Calculated properties

1. SiGe2P4 (Fd-3m): MACE-MPA-0 (machine-learned potential) Ge$_{3}$P$_{4}$–Si$_{3}$P$_{4}$ mixing energy (Fd$\bar{3}$m endmembers as reference) 34.90 meV atom⁻¹, polycrystalline Poisson's ratio ν (Hill average) 0.386, polycrystalline longitudinal sound velocity 5.424 km/s, v$_{t}$ (polycrystal) 2.335 km/s, Debye temperature from elastic constants 294.2 K